First-principles data

crystal  space group  case  method  remark  result
product complex for the gas-phase protonolysis reaction RuF5 + N2H4 → Ru(NH2NH)F4 + HF  -  quartet state  PBE0-D3(BJ)//ωB97X-D3(BJ)  not checked against measurements; spin-contaminated  enthalpy relative to the separated reactants at 298 K -207.4 kJ/mol
initially unpassivated copper (110) surface with hydrogen adsorbed to an areal density of 16.7 atoms/nm²  -  reaction 1/2 H2(g) → H(surface), 0.72 nm² supercell  rev-vdW-DF2//r2SCAN+rVV10  r2SCAN+rVV10 missed its lab check; a rebuilt layer, which a real surface needn't reach  average ΔE of reaction over the coverage range from zero to the present coverage -0.08 eV; mean reaction energy between 11.2 nm⁻² and this coverage 0.10 eV
amorphous SiO$_{2}$ surface bearing 4.1 OH groups per nm²  -  reaction O-H* + Hf(NMe2)4 → O-Hf(NMe2)3* + HNMe2 (Hf(NMe2)4 = tetrakis(dimethylamido)hafnium) at a full inhibitor layer of 1,2,4-triazole (bound by triazole + OH* → C2H2N3* + H2O; 3.4 per nm²), surface cell area 1.45 nm²  optB88-vdW//r2SCAN+rVV10  not checked against measurements; one patch of a glass that a learned potential made; other bonds change too; the slab has a lower form  ΔE$_{r}$ for forming the adsorbed products from the non-interacting reactants -2.06 eV; reaction energy between isolated reactants and isolated products -1.47 eV
monoclinic (P21/c) HfO2 with Al on 12.5% of the cation sites and compensating vacancies on 3.12% of the O sites  -  stress-free, one quasi-random Hf28Al4O62 cell  DFT-LDA  not checked against measurements; a more distorted form of the stress-free polar phase is lower  energy relative to the polar orthorhombic Pca2_1 phase -59.8 meV per formula unit
alpha-aluminum fluoride  -  substitutional W on the Al site  HSE  -  d$_{min}$(W–F), q = +3 1.82 Å; off-centre displacement of the W atom at charge +3 0.00 Å; d$_{min}$(W–F), q = +2 1.86 Å; off-centre displacement of the W atom at charge +2 0.00 Å; d$_{min}$(W–F), q = +1 1.94 Å; off-centre displacement of the W atom at charge +1 0.00 Å
C at the coincidence interface of Al(111) with Al2-terminated α-Al2O3(0001)  -  0.83 nm² of interface per solute atom, surface cell ratio 3:1, relative rotation 30°, residual Al$_{2}$O$_{3}$ strain 2.8% / 2.8%  RPBE  not checked against measurements; an idealized interface, with no sites tried inside the Al2O3; the interface's composition is only metastable; a lower, rearranged form isn't counted  segregation energy at the most stable site, relative to an interstitial site in bulk Al (negative = favorable segregation) -0.59 eV
clean W(110)  -  Si atom (in SiH; bonded to H, and to 3 W of the surface; one of 2 alike) of reacted Si2H6 (split into 2 × SiH3 (on W)), adsorption density 0.88 nm⁻²  RPBE ΔSCF on r2SCAN+rVV10 geometries  not checked against measurements; other products may be lower  chemical shift of the silicon 2p3/2 binding energy relative to Si with 3 H and one Si as neighbours in Si$_{2}$H$_{6}$ vapour after adding the work function of the surface without adsorbate -2.08 eV
N2O adsorbed on bare Si0.5Ge0.5(100), with buckled dimers (p(2×2))  -  coverage 0.82 per nm², intact  HSE06-D3//r2SCAN+rVV10  the same calculation in r2SCAN+rVV10 missed its lab check; one random arrangement of the alloy; at best metastable, as a reacted form is lower in r2SCAN+rVV10  E$_{ads}$ (negative for stable adsorption) -0.24 eV
F on O's site in a stack of monoclinic HfO2(010) between TiN(001) electrodes with 3.7 more O per nm²  -  2.0 Å from the electrode's outer plane at interface 1, at a site bonded to 2 Hf + 1 Ti, 9.4×10¹³ per cm²  r²SCAN  one site in one model; only its sign was checked against measurements  electron Schottky barrier shift (positive if the effective work function rises) -0.14 eV
[AuCl$_{3}$(H$_{2}$O)] in water  -  SP-4 geometry, singlet spin state  B3LYP-D4/C-PCM with no outer waters  -  shortest bond distance d(Au–Cl) 2.274 Å; longest Au–Cl bond length 2.325 Å; Au–OH2 bond length 2.101 Å
gas-phase ion-pair formation e⁻ + InMe(PH3) → InMe⁻ + PH3⁺ + e⁻  -  -  r2SCAN-D4//ωB97X-D3(BJ)  not checked against measurements  thermochemical reaction threshold ΔE(0 K) 9.54 eV
Mo(110)/HfN(001)/Mo(110) stack (bcc Mo, 4 atomic planes of rocksalt HfN)  -  layers named in order from the bottom, domain matching 7:5:7 in surface cells, strain within 1.7%, close-packed rows offset in azimuth by 9° then 9° relative to the preceding layer  r²SCAN  an idealized interface  spacing between the last plane of the lower Mo and the terminal HfN plane 2.61 Å; shortest interfacial Mo-N distance, bottom Mo to HfN 2.35 Å; shortest interfacial Mo-Hf distance, bottom Mo to HfN 2.64 Å
V$_{3}$Co  Pm-3n  relaxed using the r2SCAN functional  HSE06 + Boltzmann transport with a constant mean free path  the same calculation in r2SCAN missed its lab check  ordinary R$_{H}$ at 295 K (low-field limit, negative if electron-like) 3.04 ×10⁻¹⁰ m³/C
cesium–lutetium neutral-atom pair in isolation  -  in the lowest electronic state located  scalar-relativistic r2SCAN  -  highest occupied molecular orbital (HOMO) energy at r = 2.6 Å -2.53 eV; highest occupied molecular orbital (HOMO) energy at r = 2.8 Å -2.44 eV; highest occupied molecular orbital (HOMO) energy at r = 3 Å -2.31 eV; highest occupied molecular orbital (HOMO) energy at r = 3.25 Å -2.16 eV
adsorbate-free Si(100) with buckled Si-Si dimers in a p(2×2) arrangement  -  N atom (in C4H13N2Si; bonded to 2 C and Si) of reacted SiH(NMe2)3 (split into C4H13N2Si (on Si) and C2H6N (on Si)), adsorption density 0.85 nm⁻²  r2SCAN ΔSCF on r2SCAN+rVV10 geometries  its lab check passed, but had no case like this; other products may be lower  N 1s core-electron binding energy (CEBE) from the adsorbate-free substrate's vacuum level on a scale anchored to one measured line 404.22 eV
reactant complex of the gas-phase protolysis Ni(acac)2 + HCl → Ni(acac)Cl + Hacac  -  triplet; Hacac: acetylacetone (enol), acac: acetylacetonate  r2SCAN-D4//ωB97X-D3(BJ)  not checked against measurements; a ground state's spin is unsure  enthalpy relative to the separated reactants at 298 K -36.3 kJ/mol
reaction Rh(chd)* → Rh(cyclo[CH2CHCHCHCHCH])* + H* on Rh(111)  -  chd: 1,3-cyclohexadiene  r2SCAN+rVV10//rev-vdW-DF2  this method puts whole depositions too far uphill; the slab's lower magnetic state isn't used  energy of reaction with all species adsorbed separately -0.64 eV
intermediate of the gas-phase ligand exchange Al(N(CH3)2)3 + Al(CH3)3 → Al(N(CH3)2)2(CH3) + Al(N(CH3)2)(CH3)2  -  in the singlet state, with the new bonds and those yet to be cleaved  ωB97M-V//ωB97X-D3(BJ)  not checked against measurements  enthalpy relative to the separated reactants at 298 K -148.5 kJ/mol
N$_{2}$ on unpassivated GaN(10-10)  -  associative (non-dissociative) adsorption at 1.01 nm⁻²  RPBE-D3//r2SCAN+rVV10  not checked against measurements  E$_{ads}$ (negative for stable adsorption) -0.17 eV
an isolated pair of neutral Se atoms  -  lowest electronic state found, classical scattering by the repulsive part of the potential, by centre-of-mass energy  scalar-relativistic Hartree-Fock  not checked against measurements  momentum transfer cross-section σ$_{mt}$ at a collision energy of 100 eV 4.26 Å²; momentum transfer cross-section σ$_{mt}$ at a collision energy of 300 eV 2.58 Å²; momentum transfer cross-section σ$_{mt}$ at a collision energy of 1000 eV 1.41 Å²; momentum transfer cross-section σ$_{mt}$ at a collision energy of 3000 eV 0.739 Å²
YPtGe  Pnma  r2SCAN-relaxed structure, b < a < c  LAK  -  v$_{F}$ (Fermi-surface average) 6.11 ×10⁵ m/s
the gas-phase dissociative electron attachment e⁻ + TiCpBr2 → TiCpBr + Br⁻  -  -  r2SCAN-D4//ωB97X-D3(BJ)  not checked against measurements  thermochemical reaction threshold ΔE(0 K) 0.60 eV
transformation of H$_{2}$O$_{2}$ plus Ge(OH)$_{3}$(OGeH$_{3}$) into Ge(OH)$_{3}$(OOH) plus GeH$_{3}$(OH) under aqueous conditions  -  undissociated species, c = 1 mol/L, pure H2O as implicit solvent only  DLPNO-CCSD(T)/CBS//B3LYP-D4 plus ωB97M-V/SMD solvation  checked against only a few measurements  reaction Gibbs energy Δ$_{r}$G at 25 °C 20.0 kJ/mol
Ir2Si-terminated MnP-type IrSi(101) / 4 atomic planes of hcp Ru(0001) / Ir2Si-terminated MnP-type IrSi(101) junction  -  stack read upward, surface meshes matched 3:12:3 by count, imposed strain up to 2.8%, close-packed rows and the two electrodes each aligned  PBEsol+SOC + Landauer transport  the same calculation in r2SCAN missed its lab check on sharp joins of pure metals; an idealized interface; may not be converged; a lower structure may exist  specific resistance 10.2 fΩ m²; average electron reflection coefficient 69.8 %; specific Landauer conductance (per unit area) 0.06876 ×10¹⁵ S/m²